First-principles data

We ran r2SCAN on hexagonal Th-Pt-Al compound ThPtAl (space group No. 189) and found that its N(EF) including spin-orbit coupling is 0.26 per eV per atom.

When tetragonal Ca-Ag-In-Al compound Ca2Ag4InAl3 (space group No. 115) is calculated with r2SCAN (remark: metallic, and in good metals electrons carry most of the heat), the Pugh's ratio B/G is 3.19, the longitudinal elastic wave velocity (vl) is 4.15 km/s, the transverse elastic wave velocity vt is 1.95 km/s, the vm is 2.19 km/s, the characteristic Debye temperature Θ is 235 K and the minimum lattice thermal conductivity is 0.58 W/m-K.

When trigonal RbPdScCl6 (rubidium palladium scandium chloride) (space group No. 149) is calculated with r2SCAN+rVV10, the ab-plane effective electron mass is 8.8 m0 and the electron effective mass along [001] is 18 m0.

We ran r2SCAN on triclinic LaCoN3 (lanthanum cobalt nitride) (space group No. 2) and found that its G is 25.7 GPa, its elastic modulus is 69.0 GPa, its Poisson ratio is 0.34, its theoretical density is 5.17 g/cm3, its hydrostatic bulk modulus is 61.7 GPa and its universal elastic anisotropy index is 3.4.

We ran r2SCAN on cubic Ti-Nb-Mn-Fe compound TiNbMnFe (space group No. 216) and found that its absorption cross section per particle volume (C_abs/V) for a small sphere immersed in water, 400 to 700 nm is 6.8 μm²/μm³ and its absorption cross section per particle volume (C_abs/V) for a small sphere immersed in water, 700 to 1350 nm is 2.5 μm²/μm³.

We ran r2SCAN on triclinic AcAg5S4 (actinium silver sulfide) (space group No. 2) and found that its average Ag Bader charge is 0.35 e, its average Ac Bader charge is 2.09 e and its average S Bader charge is -0.97 e.

We ran r2SCAN on Ca2MgPd2 (space group Immm) and found that its plasma energy is 5.00 eV, its √⟨v_F²⟩ is 7.26 ×10⁵ m/s, its λ × ρ0 is 15.0 ×10⁻¹⁶ Ω m², its ωp,min is 4.55 eV, its maximum plasma energy ħω_p is 5.26 eV and its resistivity × MFP along the best axis is 13.7 ×10⁻¹⁶ Ω m².

We ran r2SCAN on orthorhombic Mg-Zr-Pd compound Mg2ZrPd2 (space group No. 65) and found that its Zr 4d projected DOS at the Fermi level (states/eV per Zr atom) is 1.66 and its Pd 4d projected DOS at the Fermi level (states/eV per Pd atom) is 0.27.